DFT results

Crystal & Symmetry & Case & Method & Result & experimental value \\
\hline
NdTiO2N & Pnma, orthorhombic & - & DFT (r2SCAN) & density ρ 6.63 g/cm^3 & - \\
HfRh & Pm-3m, cubic & - & DFT (r2SCAN) & density ρ 13.63 g/cm^3; decomposition energy ΔEd (compound minus competing phases) 71 meV per atom; cohesive energy 6.82 eV atom⁻¹; Fermi-level density of states 0.89 per eV per atom & - \\
potassium hexafluoroaluminate & R-3, rhombohedral & - & DFT (r2SCAN) & density ρ 2.78 g/cm^3; cohesive energy 4.58 eV atom⁻¹ & - \\
Sr2CoSbO6 & I4/mmm, tetragonal & - & r²SCAN+U & density ρ 6.05 g/cm^3; decomposition energy ΔEd (compound minus competing phases) 7 meV per atom & - \\
UFe3B2 & P6/mmm, hexagonal & - & DFT-PBE & density ρ 11.13 g/cm^3; decomposition energy ΔEd (compound minus competing phases) -79 meV per atom; cohesive energy 6.02 eV atom⁻¹; Fermi-level density of states 0.62 per eV per atom & - \\
NaUO3F & R3m, rhombohedral & - & r²SCAN+rVV10 & density ρ 7.22 g/cm^3; decomposition energy ΔEd (compound minus competing phases) 17 meV per atom; cohesive energy 5.92 eV atom⁻¹ & - \\
Li6Ca2CdO6 & R-3 & - & DFT (r2SCAN) & density ρ 3.55 g/cm^3; decomposition energy ΔEd (compound minus competing phases) 18 meV per atom; cohesive energy 4.32 eV atom⁻¹ & - \\
Ac2IrTl4In4 & P4/mmm, tetragonal & - & DFT (r2SCAN) & density ρ 10.31 g/cm^3; decomposition energy ΔEd (compound minus competing phases) 134 meV per atom; cohesive energy 3.20 eV atom⁻¹; Fermi-level density of states 0.62 per eV per atom & - \\
MgZrS2 & P4/mmm, tetragonal & - & DFT-PBEsol & density ρ 4.29 g/cm^3; Fermi-level density of states 0.56 per eV per atom & - \\
Rb2TlPo6 & I4/mmm & - & r²SCAN+rVV10 & density ρ 7.06 g/cm^3; decomposition energy ΔEd (compound minus competing phases) 39 meV per atom; cohesive energy 2.52 eV atom⁻¹; Fermi-level density of states 0.34 per eV per atom & - \\
Li4H & P-3m1, trigonal & - & r²SCAN+rVV10 & density ρ 0.63 g/cm^3; cohesive energy 1.91 eV atom⁻¹; Fermi-level density of states 0.261 per eV per atom & - \\
Rb2WCl6 & I4/mmm, tetragonal & - & r²SCAN+rVV10 & density ρ 3.88 g/cm^3; decomposition energy ΔEd (compound minus competing phases) -57 meV per atom; cohesive energy 3.72 eV atom⁻¹ & - \\
NbWS & P4/nmm & - & DFT (r2SCAN) & density ρ 10.09 g/cm^3; decomposition energy ΔEd (compound minus competing phases) 212 meV per atom; cohesive energy 6.35 eV atom⁻¹; Fermi-level density of states 0.66 per eV per atom & - \\
SrZrN2 & P63/mmc & - & DFT (r2SCAN) & density ρ 5.93 g/cm^3; decomposition energy ΔEd (compound minus competing phases) -87 meV per atom; cohesive energy 5.83 eV atom⁻¹ & - \\
Li2Ba2MoO6 & C2/m, monoclinic & no spin & DFT (r2SCAN) & density ρ 5.51 g/cm^3; cohesive energy 5.30 eV atom⁻¹ & - \\
LaRh5Pd2Ga9 & I4mm, tetragonal & - & DFT (r2SCAN) & density ρ 9.43 g/cm^3; decomposition energy ΔEd (compound minus competing phases) 37 meV per atom; cohesive energy 4.52 eV atom⁻¹; Fermi-level density of states 0.31 per eV per atom & - \\
RbLuO2 & R-3m, rhombohedral & - & DFT (r2SCAN) & density ρ 7.47 g/cm^3; decomposition energy ΔEd (compound minus competing phases) -98 meV per atom; cohesive energy 5.64 eV atom⁻¹ & density 7.6 g/cm³ \\
SrPbAlNbO6 & P4/nmm, tetragonal & - & DFT (r2SCAN) & density ρ 7.10 g/cm^3; cohesive energy 5.99 eV atom⁻¹ & - \\
La2RuN4 & I4/mmm, tetragonal & - & DFT (r2SCAN) & density ρ 7.46 g/cm^3; Fermi-level density of states 0.424 per eV per atom & - \\
Sr2Au & I4/mmm & - & DFT-PBE & density ρ 5.66 g/cm^3; decomposition energy ΔEd (compound minus competing phases) 59 meV per atom; cohesive energy 2.61 eV atom⁻¹; Fermi-level density of states 0.91 per eV per atom & - \\
Mg2CuAl3 & P63/mmc & - & DFT (r2SCAN) & density ρ 3.18 g/cm^3; decomposition energy ΔEd (compound minus competing phases) 15 meV per atom; cohesive energy 3.13 eV atom⁻¹; Fermi-level density of states 0.33 per eV per atom & - \\
SrCuGe & P-6m2, hexagonal & - & DFT (r2SCAN) & density ρ 5.31 g/cm^3; decomposition energy ΔEd (compound minus competing phases) 21 meV per atom; cohesive energy 3.65 eV atom⁻¹; Fermi-level density of states 0.59 per eV per atom & - \\
Ag3O & P-31m, trigonal & - & DFT (r2SCAN) & density ρ 9.25 g/cm^3; decomposition energy ΔEd (compound minus competing phases) -17 meV per atom; cohesive energy 2.99 eV atom⁻¹; Fermi-level density of states 0.14 per eV per atom & - \\
MgNi6CuN2 & Fm-3m, cubic & - & DFT (r2SCAN) & density ρ 7.44 g/cm^3; decomposition energy ΔEd (compound minus competing phases) 59 meV per atom; cohesive energy 4.42 eV atom⁻¹; Fermi-level density of states 0.82 per eV per atom & - \\